r2SCAN predicts that an O atom (bonded to 2 In, 1 Ga and 1 Zn; to 1 In, 1 Ga and 2 Zn without the defect; 2.63 Å from the defect) at interstitial H (charge -1; as a hydroxyl; nearest metals Zn at 2.4 Å, In at 2.7 Å, In at 2.8 Å, Zn at 2.9 Å and In at 2.9 Å) in a-InGaZnO<sub>4</sub> at a low density of 4.75 g/cm³ (remark: not checked against measurements; a learned potential made the glass; metals trap two of the electrons, and in HSE06 such forms are almost never as stable as charge +1; includes a lasting rearrangement of the glass; without the cell's charged background, about 0.2 eV higher per unit of positive charge; with the core hole its sign may differ) has an initial-state chemical shift of the O 1s binding energy from its mean in the defect-free film of -0.62 eV and a defect-induced initial-state shift in the O 1s binding energy of the same atom of -1.24 eV. r2SCAN gives an O atom (bonded to 2 Ga and 2 Zn; 3.09 Å from the defect) at an O vacancy (charge 0; the missing O was bonded to 1 Ga and 3 Zn; nearest metals Zn at 1.3 Å, Zn at 1.6 Å, Zn at 1.8 Å, Ga at 2.3 Å and Zn at 3.3 Å) in non-crystalline Ga-Zn oxide of metal composition Ga:Zn = 1:5 (remark: not checked against measurements; a learned potential made the glass; with the core hole its sign may differ) an initial-state chemical shift of the O 1s binding energy from its mean in the defect-free film of 0.61 eV and a defect-induced initial-state shift in the O 1s binding energy of the same atom of -0.16 eV.